Simulation summary

[RPBE on r²SCAN geometries] TiAlN₂ [I4₁/amd], tantalum incorporated on the titanium sublattice, chemically ordered alloy (remark: not checked against measurements): defect formation energy of dissolved Ta, chemical potentials fixed by bulk Ta and bulk Ti = 1.59 eV
[r2SCAN meta-GGA] extra yttrium atom in amorphous SiO₂ with an OH content of one group per six Si atoms, charge state +1, EF at midgap, averaged over the lowest-energy site of each cell (remark: not checked against measurements; the glass is a bond-switching model): solution energy relative to bulk Y = -3.65 eV, incorporation energy relative to an isolated Y atom = -7.76 eV
[r2SCAN meta-GGA] iridium interstitial in amorphous TiSi₂O₆, net charge 0, mean of per-cell minimum-energy sites (remark: not checked against measurements; a learned potential made the glass; the glass settled further in some cells): solution energy relative to bulk Ir = 3.41 eV, incorporation energy relative to an isolated Ir atom = -3.70 eV
[HSE06 on r²SCAN geometries] zinc interstitial in amorphous Y₂O₃, net charge 0, mean of per-cell minimum-energy sites (remark: not checked against measurements; a learned potential made the glass; the glass settled further in some cells): incorporation energy relative to an isolated Zn atom = -0.50 eV
[r2SCAN meta-GGA] Ti₃SiC₂ [P6₃/mmc], bismuth incorporated on the silicon sublattice (remark: not checked against measurements): defect formation energy of dissolved Bi, chemical potentials fixed by bulk Bi and bulk Si = 1.25 eV
[PBEsol on r²SCAN geometries] interstitial Ir in a-SiOₓ with stoichiometry parameter x = 1.75, charge state +1, EF at midgap, averaged over the lowest-energy site of each cell (remark: not checked against measurements; the glass is a bond-switching model): solution energy relative to bulk Ir = 3.30 eV, incorporation energy relative to an isolated Ir atom = -5.07 eV
[DD-PBE0 on r²SCAN geometries] extra Co in BPSG doped at 3 B and 2 P per 14 Si, charge state +1, EF at midgap, averaged over the lowest-energy site of each cell (remark: not checked against measurements; the glass is a bond-switching model): incorporation energy relative to an isolated Co atom = -2.71 eV
[optB86b-vdW on r²SCAN geometries] NbSi₂ [P6₂22], zinc incorporated on the niobium sublattice, chemical potentials bounded by the elemental phases or spontaneous vacancy formation, competing compounds not considered (remark: not checked against measurements): solution energy of Zn under Nb-rich conditions, relative to bulk Zn = 3.64 eV, solution energy of Zn under Si-rich conditions, relative to bulk Zn = 2.04 eV
[PBEsol on r²SCAN geometries] TaN [P-62m], Cd on Ta's site, the lowest of the inequivalent sites (remark: not checked against measurements; may not be converged with the cell's size): defect formation energy of dissolved Cd, chemical potentials fixed by bulk Cd and bulk Ta = 4.17 eV
[PBEsol on r²SCAN geometries] OsAl [Pm3̄m], silver incorporated on the aluminum sublattice (remark: not checked against measurements): defect formation energy of dissolved Ag, chemical potentials fixed by bulk Ag and bulk Al = 3.30 eV
[r2SCAN meta-GGA] Hf [P63/mmc], In on Hf's site (remark: not checked against measurements): solution energy of In relative to bulk In = -0.52 eV
[r²SCAN+rVV10 on r²SCAN geometries] hafnium interstitial in amorphous Si₃N₄, net charge 0, mean of per-cell minimum-energy sites (remark: not checked against measurements; a learned potential made the glass; the guest binds to a flaw of the glass in some cells): solution energy relative to bulk Hf = -0.87 eV, incorporation energy relative to an isolated Hf atom = -7.56 eV
[r²SCAN+rVV10] ZrSiO₄ (amorphous), one Kr atom, most stable site in a single supercell, center 2.37 Å from the nearest unperturbed host atom, shortest guest–host distance d(Kr–O) = 2.79 Å (remark: not checked against measurements; a learned potential made the glass): insertion energy (from the gas phase, negative when bound) = 0.55 eV, zero-point energy correction to the solution energy = 0.02 eV
[optB86b-vdW on r²SCAN geometries] Ta4N5 [I4/m], Mn on Ta's site (remark: not checked against measurements): defect formation energy of dissolved Mn, chemical potentials fixed by bulk Mn and bulk Ta = 2.31 eV
[r2SCAN meta-GGA] RhSi [Pnma], iridium incorporated on the rhodium sublattice, chemical potentials bounded by the elemental phases or spontaneous vacancy formation, competing compounds not considered (remark: not checked against measurements): solution energy of Ir under Rh-rich conditions, relative to bulk Ir = 0.16 eV, solution energy of Ir under Si-rich conditions, relative to bulk Ir = -1.53 eV
[PBEsol on r²SCAN geometries] RuTi [Pm3̄m], tin incorporated on the ruthenium sublattice (remark: not checked against measurements): defect formation energy of dissolved Sn, chemical potentials fixed by bulk Sn and bulk Ru = 1.85 eV